Simulation summary

an adatom of K on free-standing monolayer 1T-PtS2 / hybrid DFT (HSE06) (remark: such sites, shapes and spins missed their lab check) / height of the K atom above the sheet's outer atomic plane (charge 0): 2.32 Å / Bader charge of the K atom (charge 0): 0.90 e / net spin moment (charge -1): 0.0 μB / distance from the K atom to its nearest neighbour, S (charge -1): 3.00 Å / height of the K atom above the sheet's outer atomic plane (charge -1): 2.09 Å / Bader charge of the K atom (charge -1): 0.86 e